Calculated properties

KPtF3 (space group Pm-3m) by PBEsol → bulk modulus 83 GPa
Sr3V2O8 (space group R-3m) by PBEsol (remark: doubtful) → hole conductivity effective mass (directional harmonic mean) 2.015 m_0
FeCN2 (iron cyanamide) (space group #194) by PBEsol (remark: not the ground state) → magnetic moment 0.93 μB per atom
WNb2S6 (space group #187), under 0.5 GPa by rev-vdW-DF2 → atomic volume 19.0 Å3/atom